Task: estimate the r2SCAN on HSE06 geometries result for a nitrogen–zirconium defect pair (N_O–Zr_Hf) in monoclinic hafnium oxide (P2_1/c) (charge 0, spin 1/2, on the O site with 3 Hf at a mean 2.08 Å, about C1 symmetry, nucleus: Hf with 6 O at 2.04 to 2.23 Å and 1 N at 2.10 Å, 2.1 Å from the atom with the most spin) (remark: this charge is never the stable one).
Answer: net spin on the atom (in its Voronoi cell) -0.004 electrons

Task: estimate the PBEsol on HSE06 geometries result for a niobium–fluorine defect pair (Nb_Zr–F_i) in monoclinic zirconia (P2_1/c) (charge +1, spin 1/2, about C1 symmetry, nucleus: F with 2 O at 2.11 to 2.36 Å and 3 Zr at 2.25 to 2.44 Å, part of the defect, 2.11 Å from the atom with the most spin) (remark: a lower, rearranged state exists).
Answer: net spin on the atom (in its Voronoi cell) 0.104 electrons

Q: What does PBEsol on HSE06 geometries give for the complex formed by a vanadium dopant on a silicon site and the carbon vacancy in 4H-silicon carbide (4H polytype, charge 0, spin 1/2, on the hexagonal site of C and the hexagonal site of Si, about Cs symmetry, nucleus: Si with 4 C at 1.87 to 1.89 Å, 5.17 Å from the atom with the most spin, mean of 2 alike)?
A: The net spin on the atom (in its Voronoi cell) is -0.003 electrons.

Q: What does HSE06 give for a platinum–sulfur defect pair (Pt_Si–S_Si) in silicon (charge -1, spin 1/2, about Cs symmetry, nucleus: Si with 4 Si at 2.36 to 2.37 Å, 3.83 Å from the atom with the most spin, mean of 2 alike) (remark: this charge is never the stable one)?
A: The net spin on the atom (in its Voronoi cell) is 0.046 electrons, the net s spin on the atom (in its PAW sphere) is 0.005 electrons, the net p spin on the atom (in its PAW sphere) is 0.010 electrons and the net d spin on the atom (in its PAW sphere) is 0.003 electrons.

Task: estimate the r2SCAN on HSE06 geometries result for a nickel dopant on a lanthanum site in hexagonal lanthanum oxide (P-3m1) (charge 0, spin 3/2, about C3v symmetry, nucleus: La with 7 O at 2.34 to 2.74 Å, 3.34 Å from the atom with the most spin, mean of 3 alike).
Answer: net spin on the atom (in its Voronoi cell) -0.002 electrons

Q: What does r2SCAN on HSE06 geometries give for C on N's site next to Hf on Al's site in wurtzite AlN (P63mc) (charge +1, spin 1/2, about C3v symmetry, nucleus: Hf with 3 N at 2.02 to 2.03 Å and 1 C at 2.09 Å, part of the defect, 2.09 Å from the atom with the most spin)?
A: The net spin on the atom (in its Voronoi cell) is 0.128 electrons.

Q: What does r2SCAN on HSE06 geometries give for a vanadium interstitial defect in zinc-blende SiGe (an ordered alloy, charge +2, spin 3/2, about Td symmetry, nucleus: V with 4 Si at 2.51 Å and 6 Ge at 2.81 to 2.82 Å, part of the defect and with the most spin)?
A: The net spin on the atom (in its Voronoi cell) is 2.324 electrons.

Task: estimate the HSE06 result for a mercury dopant on a tin site in rutile tin dioxide (P4_2/mnm) (charge -1, spin 1/2, about C2h symmetry, nucleus: Hg with 6 O at 2.14 to 2.31 Å, part of the defect and with the most spin).
Answer: net spin on the atom (in its Voronoi cell) 0.282 electrons, net s spin on the atom (in its PAW sphere) -0.025 electrons, net p spin on the atom (in its PAW sphere) -0.018 electrons and net d spin on the atom (in its PAW sphere) 0.308 electrons

Q: What does DD-PBE0 on HSE06 geometries give for Be on Ga's site next to O on As's site in zinc-blende GaAs (F-43m) (charge -1, spin 1/2, about Cs symmetry, nucleus: Ga with 4 As at 2.45 to 2.46 Å, 4.05 Å from the atom with the most spin, mean of 2 alike) (remark: this charge is never the stable one)?
A: The net spin on the atom (in its Voronoi cell) is 0.025 electrons.

Q: What does HSE06 give for Bi on Ge's site next to P on Ge's site in diamond-cubic Ge (Fd-3m) (at the measured lattice, charge +1, spin 1/2, about Cs symmetry, nucleus: Ge with 3 Ge at 2.42 to 2.44 Å and 1 Bi at 2.70 Å, 4.52 Å from the atom with the most spin, mean of 2 alike) (remark: this charge is never the stable one)?
A: The net spin on the atom (in its Voronoi cell) is 0.094 electrons, the net s spin on the atom (in its PAW sphere) is 0.006 electrons, the net p spin on the atom (in its PAW sphere) is 0.043 electrons and the net d spin on the atom (in its PAW sphere) is 0.001 electrons.

Task: estimate the HSE06 result for an aluminum–lanthanum defect pair (Al_Zr–La_Zr) in HZO (Pc) (polar orthorhombic phase, Hf and Zr in alternate (001) planes, charge -1, spin 1/2, about C1 symmetry, nucleus: Hf with 7 O at 2.05 to 2.21 Å, 2.21 Å from the atom with the most spin) (remark: this charge is never the stable one).
Answer: net spin on the atom (in its Voronoi cell) -0.013 electrons, net s spin on the atom (in its PAW sphere) -0.001 electrons, net p spin on the atom (in its PAW sphere) -0.001 electrons and net d spin on the atom (in its PAW sphere) -0.013 electrons